Simulation summary

formula; space group; method; bulk modulus K [GPa]
Ni2Zn2Ge; P-3m1; DFT-r2SCAN; 139